Computed values

Task: estimate the r2SCAN result for NbMg2AcN4 in Pmn21.
Answer: Ac 6d orbital occupancy per atom 1.6, centre of gravity of the occupied Ac 6d states with respect to the top of the valence band -2.36 eV, Ac 5f orbital occupancy per atom 0.5, centre of gravity of the occupied Ac 5f states with respect to the top of the valence band -1.92 eV, Nb 4d orbital occupancy per atom 3.2 and centre of gravity of the occupied Nb 4d states with respect to the top of the valence band -2.78 eV

Task: estimate the r2SCAN result for Ga5Ru6Mg in Immm.
Answer: Ru 4d orbital occupancy per atom 7.5, E_F-referenced center of mass of the occupied Ru 4d partial DOS -2.02 eV, Ga 4s orbital occupancy per atom 1.0, E_F-referenced center of mass of the occupied Ga 4s partial DOS -7.29 eV, Ga 4p orbital occupancy per atom 2.1 and E_F-referenced center of mass of the occupied Ga 4p partial DOS -3.70 eV

Q: What does r2SCAN give for CoVZr in Imma?
A: The Zr 4d orbital occupancy per atom is 3.2, the E_F-referenced center of mass of the occupied Zr 4d partial DOS is -2.02 eV, the V 3d orbital occupancy per atom is 4.0, the E_F-referenced center of mass of the occupied V 3d partial DOS is -1.67 eV, the Co 3d orbital occupancy per atom is 7.8 and the E_F-referenced center of mass of the occupied Co 3d partial DOS is -2.09 eV.

Q: What does r2SCAN give for Hf8C3N3S2 in P-3m1?
A: The S 3p orbital occupancy per atom is 4.5 and the E_F-referenced center of mass of the occupied S 3p partial DOS is -5.88 eV.

Task: estimate the r2SCAN+rVV10 result for AlSbSe3 in Cmc21.
Answer: Al 3p orbital occupancy per atom 1.7, Sb 5s orbital occupancy per atom 1.9, centre of gravity of the occupied Sb 5s states with respect to the top of the valence band -8.12 eV, Sb 5p orbital occupancy per atom 2.4, Se 4p orbital occupancy per atom 4.5 and centre of gravity of the occupied Se 4p states with respect to the top of the valence band -2.72 eV

Q: What does r2SCAN+rVV10 give for CH4FMgNa3O7P2 in P21/m?
A: The O 2p orbital occupancy per atom is 5.1, the centre of gravity of the occupied O 2p states with respect to the top of the valence band is -2.27 eV, the F 2p orbital occupancy per atom is 5.8 and the centre of gravity of the occupied F 2p states with respect to the top of the valence band is -2.76 eV.

Q: What does r2SCAN give for YScCmSbO7 in Imma?
A: The O 2p orbital occupancy per atom is 5.0 and the centre of gravity of the occupied O 2p states with respect to the top of the valence band is -3.10 eV.

Task: estimate the r2SCAN result for InHfIrO6 in P42nm.
Answer: Ir 5d orbital occupancy per atom 6.3, centre of gravity of the occupied Ir 5d states with respect to the top of the valence band -4.04 eV, O 2p orbital occupancy per atom 4.9 and centre of gravity of the occupied O 2p states with respect to the top of the valence band -3.48 eV